DFT results

We ran DFT-r2SCAN on RhNb7 (space group R-3m) and found that its Nb–Rh nearest-neighbor distance is 2.70 Å and its smallest niobium–niobium separation d_min is 2.79 Å.
When Tl5I6 (space group C2/m) is calculated with r2SCAN+rVV10, the Tl–I nearest-neighbor distance is 3.35 Å.
When AlAu6Mn (space group I4/mmm) is calculated with DFT-r2SCAN, the Au–Al nearest-neighbor distance is 2.72 Å, the Mn–Au nearest-neighbor distance is 2.72 Å and the smallest gold–gold separation d_min is 2.87 Å.
When Pd6TiSb (space group P4/mmm) is calculated with DFT-r2SCAN, the smallest palladium–palladium separation d_min is 2.71 Å, the Ti–Pd nearest-neighbor distance is 2.74 Å and the Pd–Sb nearest-neighbor distance is 2.81 Å.
We ran DFT-r2SCAN on SrYCu2 (space group P4/mmm) and found that its smallest copper–copper separation d_min is 2.79 Å, its Y–Cu nearest-neighbor distance is 2.91 Å and its Sr–Cu nearest-neighbor distance is 3.39 Å.
When NpRbCs2Cl6 (space group P21/c) is calculated with r2SCAN+U, the Np–Cl nearest-neighbor distance is 2.75 Å, the Rb–Cl nearest-neighbor distance is 3.20 Å and the Cs–Cl nearest-neighbor distance is 3.50 Å.
When InNaRbCl3 (space group P21/m) is calculated with r2SCAN+rVV10, the Na–Cl nearest-neighbor distance is 2.66 Å, the In–Cl nearest-neighbor distance is 2.71 Å and the Rb–Cl nearest-neighbor distance is 3.26 Å.
When YCo6Si4 (space group P-6m2) is calculated with DFT-r2SCAN, the Co–Si nearest-neighbor distance is 2.27 Å and the Y–Si nearest-neighbor distance is 2.89 Å.
When W4AlS8 (space group F-43m) is calculated with DFT-r2SCAN, the Al–S nearest-neighbor distance is 2.27 Å and the W–S nearest-neighbor distance is 2.35 Å.
When Tc2O3F3 (space group R-3) is calculated with DFT-r2SCAN, the Tc–O nearest-neighbor distance is 1.79 Å and the Tc–F nearest-neighbor distance is 2.03 Å.
When URhGeO (space group P4/nmm) is calculated with DFT-r2SCAN, the U–O nearest-neighbor distance is 2.35 Å and the Rh–Ge nearest-neighbor distance is 2.42 Å.
We ran DFT-r2SCAN on PtTbGe (space group Pnma) and found that its Pt–Ge nearest-neighbor distance is 2.54 Å and its Tb–Pt nearest-neighbor distance is 3.00 Å.